Within r2SCAN+rVV10, WS2 (2H polytype, P63/mmc) containing 7.7×10²⁰ Tc atoms per cm³ on 4.17% of its W lattice sites (bulk layered crystal, periodic array of neutral dopants, at the undoped r2SCAN+rVV10 lattice, site symmetry mm2) (remark: not checked against measurements; another form is close in energy, and other methods may prefer it) is found to have an average Tc nearest-neighbor distance of 2.393 angstrom, a length of the shortest bond to technetium of 2.361 angstrom, a maximum Tc–ligand bond length of 2.409 angstrom, a shift of Tc away from its nominal lattice site of 0.13 angstrom, a total magnetization per dopant atom of 0.99 μB and an average nearest-neighbor distance of the replaced atom in the undoped crystal of 2.409 angstrom.